Calculated properties

## Al substituting for Si at the coincidence interface of C54 TiSi2(001) with Ru(0001), one solute atom per 0.79 nm², matched at 1:3 surface cells, rotated by 29.9°, Ru strained by 2% and 1.4%, with a the shortest axis and c the longest
r2SCAN results
remark: not checked against measurements; an idealized interface, with no sites tried inside the Ru; the conductor would break within itself first
bulk-to-free-surface segregation energy of a substitutional solute, bulk TiSi2 to TiSi2 fracture surface (negative ⇒ segregation favoured): -0.71 eV

## S substituting for Si at the coincidence interface of C54 TiSi2(001) with bcc Ta(110), one solute atom per 1.18 nm², matched at 6:15 surface cells, rotated by 10.7°, Ta strained by 1.6% and 0.2%, with a the shortest axis and c the longest
r2SCAN results
remark: not checked against measurements; an idealized interface, with no sites tried inside the Ta; the conductor would break within itself first
free-surface segregation energy from a substitutional site in bulk TiSi2 (negative if bound) (solute on the Ta fracture surface): -2.53 eV